Simulation summary

Task: estimate the r²SCAN result for tetragonal CaAl2O4 (P4_122).
Answer: bulk elastic modulus 189 GPa

Q: What does r²SCAN give for tetragonal Cu2BeSnTe4 (I-4)?
A: The electronic part of the relative permittivity at the r²SCAN level is 13.27.

Task: estimate the r2SCAN+rVV10 result for tetragonal CuGaGeTe4 (I-4).
Answer: formation enthalpy -0.21 eV/atom

Task: estimate the r²SCAN result for the (11-20) face of hexagonal LaPd5 (P6/mmm).
Answer: surface formation energy 1.41 J m⁻²

Task: estimate the r2SCAN+rVV10 result for orthorhombic Y3AlS6 (Cmc2_1).
Answer: crystallographic density D_x 3.57 g/cm³, energy above the lowest-energy combination of other phases -2 meV atom⁻¹ and E_coh per atom 5.67 eV/atom

Task: estimate the r²SCAN result for Ta2Nb6W (P-1).
Answer: elongation of the Wulff shape 1, degree of flatness of the equilibrium particle shape 1.02, area fraction of the dominant facet family in the Wulff shape 15 %, mean surface energy of the equilibrium morphology 2.46 J m⁻², formation energy of a 5 nm nanoparticle 0.345 eV/atom and Wulff shape sphericity Ψ 0.93

Q: What does rev-vdW-DF2 give for tetragonal Nb5S2 (I4/mmm)?
A: The formation enthalpy is -0.61 eV/atom.

Q: What does r²SCAN give for orthorhombic CuMnHfSe4 (Imma)?
A: The net magnetization is 0.57 μB/atom.

Task: estimate the r2SCAN+rVV10 result for O3-type NaCrS2 (R-3m).
Answer: bulk elastic modulus 68 GPa

Task: estimate the RPBE result for the (0001) surface of Rh6TlSb4 (P-6m2).
Answer: CO adsorption energy (RPBE) -2.47 eV

Task: estimate the the study of a defect (r2SCAN, along one configuration coordinate) result for tin at the phosphorus position (SnP) in monoclinic LaP7 (P2_1/c).
Answer: defect emission linewidth (FWHM) at T = 300 K 0.21 eV and total Huang-Rhys (HR) factor of the defect centre 5.7

Task: estimate the r2SCAN+rVV10 result for monoclinic OsAl15Bi8As8 (C2).
Answer: mean atomic volume 26.7 Å³/atom

Task: estimate the r²SCAN result for YCoSi (P4/nmm).
Answer: max. atomic moment 0.93 μB, saturation magnetisation μ_0M_s 0.00 T, absolute spin polarisation at the Fermi level 0.00 % and E(lowest non-FM order) − E(FM) -17 meV per magnetic atom

Task: estimate the r²SCAN result for orthorhombic TaB (Cmcm).
Answer: formation enthalpy -0.89 eV/atom

Q: What does r²SCAN give for the (114) surface of Sc3Cu4Si4 (Immm)?
A: The electron work function is 4.25 eV.

Task: estimate the evGW0 result for gasparite-(La) (LaAsO4).
Answer: calculated electronic band gap 7.77 eV

Task: estimate the HSE06 result for triclinic Cd15CrSi16N32 (P1).
Answer: calculated electronic band gap 1.94 eV

Q: What does r²SCAN give for tetragonal Zr2Au3 (P4/nmm) (remark: the magnetic order is undecided)?
A: The net magnetization is 0.05 μB/atom.

Q: What does band alignment (HSE06, as a correction to r2SCAN+rVV10) give for the (010) face of orthorhombic Cu2CdSiSe4 (Pmn2_1)?
A: The barrier height min(Φ_e, Φ_h) from InP at the HSE06 level is -0.02 eV, the hybrid-functional (HSE06) hole barrier ΔE_v from InP for the most stable surface is -0.02 eV and the ΔE_c relative to InP (HSE06, most stable surface) is 0.21 eV.

Q: What does HSE06 give for monoclinic ordered AgIn0.5Ga0.5TeSe (C2)?
A: The calculated minimum direct band gap is 1.15 eV and the calculated SOC-corrected band gap is 0.96 eV.

Q: What does r2SCAN+rVV10 give for trigonal Cs3As2Cl9 (P-3m1)?
A: The crystallographic density D_x is 3.49 g/cm³, the energy above the lowest-energy combination of other phases is -53 meV atom⁻¹ and the E_coh per atom is 3.05 eV/atom.

Q: What does r²SCAN give for RbMg3Al8 (P3m1)?
A: The mean atomic volume is 24.2 Å³/atom.

Q: What does a learned potential, on slabs that it relaxed and DFT didn't give for orthorhombic Hf5Ga4 (Pnma)?
A: The average surface energy of the equilibrium crystal shape from slabs relaxed with a machine-learned potential rather than DFT is 2.048 J m⁻², the relative area of the predominant {hkl} family on the equilibrium crystal shape (ECS), from MLIP-optimized slabs without DFT reoptimization is 15 %, the equilibrium crystal shape (ECS) flatness (slabs relaxed by ML potential, not DFT) is 1.01, the elongation of the Wulff polyhedron based on surface slabs relaxed by a machine-learned force field instead of DFT is 1.01 and the Wulff particle sphericity Ψ (surface slabs relaxed by a machine-learning force field, not DFT) is 0.98.

Q: What does r²SCAN give for the (001) face of orthorhombic BaCaGe (Pnma)?
A: The surface formation energy is 0.61 J m⁻².

Task: estimate the r2SCAN+rVV10 result for the (10-11) face of trigonal Sc3Mg2Tc (P-3m1).
Answer: electron work function 3.08 eV

Task: estimate the r²SCAN result for hexagonal Sc6RhTe2 (P-62m).
Answer: formation enthalpy -0.87 eV/atom

Q: What does r²SCAN give for orthorhombic YNiCu (Cmcm)?
A: The mean atomic volume is 16.7 Å³/atom.

Task: estimate the r²SCAN result for BiGa32Al15O72 (P3).
Answer: mean atomic volume 9.4 Å³/atom

Q: What does r2SCAN+rVV10 give for the (010) face of orthorhombic Co8Pt (Cmcm)?
A: The electron work function is 4.82 eV.

Task: estimate the r2SCAN+rVV10 result for the (100) surface of NaSrMo2O6 (P4/mmm).
Answer: surface formation energy 1.70 J m⁻²

Q: What does the filling of voids (r2SCAN) give for tetragonal CaCu2O4 (I4_1/a) (element: Li)?
A: The moles of Li atoms taken up per mole of host formula units is 4.

Q: What does r²SCAN give for Ca4LaBi3O (P-31m)?
A: The crystallographic density D_x is 6.23 g/cm³, the E_coh per atom is 3.92 eV/atom and the total DOS at the Fermi energy is 0.043 per eV per atom.